First-principles data

4H-carborundum, Sc-B pair (Sc<sub>Si</sub>–B<sub>Si</sub>), 4H polytype, charge 0, C1 symmetry, local vibrational mode: the 2nd highest of 3, mostly of atoms other than the defect's B, in a phonon gap by r²SCAN -> share of the mode's kinetic energy (on a C 1.61 Å from the defect's B) 0.28, share of the mode's kinetic energy (on a nearby C) 0.20, share of the mode's kinetic energy (on a C 1.67 Å from the defect's B) 0.06, share of the mode's kinetic energy (on a C 1.84 Å from the defect's B) 0.04, share of the mode's kinetic energy (on a C 1.68 Å from the defect's B) 0.03, share of the mode's kinetic energy (on the defect's B) 0.02
wurtzite GaN (space group P63mc), Mn on Ga's site next to S on N's site, charge 0, Cs symmetry, local vibrational mode: the 3rd highest of 3, mainly a stretch of Mn-S, in a phonon gap by r²SCAN -> share of the mode's kinetic energy (on the defect's S) 0.72, share of the mode's kinetic energy (on a Mn 2.31 Å from the defect's S) 0.14, share of the mode's kinetic energy (on a Ga 2.24 Å from the defect's S) 0.05, share of the mode's kinetic energy (on a Ga 2.23 Å from the defect's S, the higher in share of 2 such) 0.03, share of the mode's kinetic energy (on a Ga 2.23 Å from the defect's S, the lower in share of 2 such) 0.03, angle of the motion from the c axis (for the defect's S) 64 degrees
monoclinic zirconium oxide, N-Al pair (N<sub>O</sub>–Al<sub>Zr</sub>), charge +3, at a 3-fold site of O, C1 symmetry, local vibrational mode: the highest of 2, mainly a stretch of O-N by r²SCAN -> share of the mode's kinetic energy (on the defect's N) 0.57, share of the mode's kinetic energy (on an O 1.30 Å from the defect's N) 0.37, share of the mode's kinetic energy (on an O 1.36 Å from the defect's N) 0.05
cubic yttrium(III) oxide, Si-Ca pair (Si<sub>Y</sub>–Ca<sub>Y</sub>), charge +1, C1 symmetry, local vibrational mode: the 3rd highest of 4, mainly a stretch of O-Si by r²SCAN -> share of the mode's kinetic energy (on an O 1.69 Å from the defect's Si, the higher in share of 2 such) 0.55, share of the mode's kinetic energy (on the defect's Si) 0.35, share of the mode's kinetic energy (on an O 1.69 Å from the defect's Si, the lower in share of 2 such) 0.03, angle of the motion from a ⟨111⟩ direction (for the defect's Si) 17 degrees
hexagonal lanthanum(III) oxide (space group P-3m1), H-vacancy pair (H<sub>i</sub>–V<sub>O</sub>), charge +1, at a 6-fold site of O, D3d symmetry, local vibrational mode: the 2nd highest of 2, 2-fold degenerate by r²SCAN (remark: the H fills the vacancy) -> share of the mode's kinetic energy (on the defect's H) 0.88
m-hafnium dioxide, La-C pair (La<sub>Hf</sub>–C<sub>O</sub>), charge 0, at a 4-fold site of O, C1 symmetry, local vibrational mode: the 2nd highest of 2, an asymmetric Hf-C-Hf stretch by r²SCAN (remark: may lie within the host's longitudinal optical band) -> share of the mode's kinetic energy (on the defect's C) 0.67, share of the mode's kinetic energy (on a nearby O, the higher in share of 2 such) 0.08, share of the mode's kinetic energy (on a nearby O, the lower in share of 2 such) 0.07
zinc-blende ZnSe (space group F-43m), vacancy-Al pair (V<sub>Zn</sub>–Al<sub>Zn</sub>), charge -1, Cs symmetry, local vibrational mode: the 3rd highest of 3 by r²SCAN -> share of the mode's kinetic energy (on the defect's Al) 0.81, share of the mode's kinetic energy (on a Se 2.43 Å from the defect's Al, the higher in share of 2 such) 0.09, share of the mode's kinetic energy (on a Se 2.43 Å from the defect's Al, the lower in share of 2 such) 0.06, angle of the motion from a ⟨110⟩ direction (for the defect's Al) 8 degrees
zinc-blende indium(III) phosphide, vacancy-Si pair (V<sub>In</sub>–Si<sub>In</sub>), charge -1, C1 symmetry, local vibrational mode: the 4th highest of 7, mostly of atoms other than the defect's Si, in a phonon gap by r²SCAN -> share of the mode's kinetic energy (on a P 2.34 Å from the defect's Si, the higher in share of 2 such) 0.38, share of the mode's kinetic energy (on a P 2.32 Å from the defect's Si) 0.23, share of the mode's kinetic energy (on a P 2.34 Å from the defect's Si, the lower in share of 2 such) 0.19
CuAu-I ordered InGaAs2 (space group P-4m2), Si on Ga's site next to a vacancy of As, In and Ga in alternate (001) planes (the real alloy is mostly random), charge 0, Cs symmetry, local vibrational mode: the 2nd highest of 3 by r²SCAN -> share of the mode's kinetic energy (on the defect's Si) 0.70, share of the mode's kinetic energy (on an As 2.48 Å from the defect's Si, the higher in share of 2 such) 0.13, share of the mode's kinetic energy (on an As 2.48 Å from the defect's Si, the lower in share of 2 such) 0.13, angle of the motion from the c axis (for the defect's Si) 89 degrees
alpha-aluminium oxide (space group R-3c), Si-N pair (Si<sub>Al</sub>–N<sub>O</sub>), charge -2, C1 symmetry, local vibrational mode: the only one, shared by the defect's N and Si by r²SCAN -> share of the mode's kinetic energy (on the defect's N) 0.66, share of the mode's kinetic energy (on the defect's Si) 0.22, angle of the motion from the c axis (for the defect's N) 67 degrees
cubic aluminium arsenide, O-C pair (O<sub>As</sub>–C<sub>As</sub>), charge 0, Cs symmetry, local vibrational mode: the 9th highest of 12 found about its light atoms, mostly of atoms other than the defect's C and O, in a phonon gap by r²SCAN (remark: further local modes may be missing) -> share of the mode's kinetic energy (on an Al 2.04 Å from the defect's C, the higher in share of 2 such) 0.28, share of the mode's kinetic energy (on an Al 2.04 Å from the defect's C, the lower in share of 2 such) 0.12, share of the mode's kinetic energy (on an Al 2.05 Å from the defect's C) 0.10, share of the mode's kinetic energy (on the defect's C) 0.09, share of the mode's kinetic energy (on a nearby As) 0.05, share of the mode's kinetic energy (on an Al 1.95 Å from the defect's C) 0.02
zinc-blende gallium(III) arsenide, vacancy-Si pair (V<sub>Ga</sub>–Si<sub>As</sub>), charge -2, C3v symmetry, local vibrational mode: the only one, 2-fold degenerate by r²SCAN -> share of the mode's kinetic energy (on the defect's Si) 0.78, share of the mode's kinetic energy (on a Ga 2.40 Å from the defect's Si, the highest in share of 3 such) 0.07, share of the mode's kinetic energy (on a Ga 2.40 Å from the defect's Si, the 2nd highest in share of 3 such) 0.07, share of the mode's kinetic energy (on a Ga 2.40 Å from the defect's Si, the 3rd highest in share of 3 such) 0.07
diamond-cubic germanium, O-Sb pair (O<sub>i</sub>–Sb<sub>Ge</sub>), at the measured lattice, charge +1, C1 symmetry, local vibrational mode: the highest of 2, an asymmetric Ge-O-Ge stretch by r²SCAN -> share of the mode's kinetic energy (on the defect's O) 0.91, share of the mode's kinetic energy (on a Ge 1.77 Å from the defect's O) 0.05, share of the mode's kinetic energy (on a Ge 1.78 Å from the defect's O) 0.04, angle of the motion from a ⟨111⟩ direction (for the defect's O) 3 degrees
hafnium orthosilicate (space group I4<sub>1</sub>/amd), vacancy-B pair (V<sub>O</sub>–B<sub>Si</sub>), charge +1, Cs symmetry, local vibrational mode: the 3rd highest of 3, in a phonon gap by r²SCAN -> share of the mode's kinetic energy (on the defect's B) 0.72, share of the mode's kinetic energy (on an O 1.39 Å from the defect's B, the highest in share of 3 such) 0.10, share of the mode's kinetic energy (on an O 1.39 Å from the defect's B, the 2nd highest in share of 3 such) 0.07, share of the mode's kinetic energy (on an O 1.39 Å from the defect's B, the 3rd highest in share of 3 such) 0.07, angle of the motion from the c axis (for the defect's B) 66 degrees